Formula, Case, Method, Length of the shortest Be–N bond at the defect center [Å], Length of the 2nd shortest Be–N bond at the defect center [Å]
GaN, "Be–Be complex (Be(Ga)–Beᵢ), defect charge +1, Cs point symmetry", PBEsol at r²SCAN's lattice, 1.597, 1.690